1. GaAlN₂ (gallium aluminum nitride) (P3m1, trigonal), -1% biaxial strain parallel to (112̄0): HSE06@PBE theoretical smallest direct gap 4.307 eV
2. Au2H2PCl (Pm): optB88-vdW theoretical smallest direct gap 0.641 eV
3. Ba2 F6 O1 Ti1 (Cc, monoclinic), +1.5% [010] uniaxial strain: DFT (PBEsol) theoretical smallest direct gap 3.949 eV
4. zinc-blende ZnSe: RPBE theoretical smallest direct gap 1.380 eV; vs expt.: band gap 2.82 eV (zincblende, direct)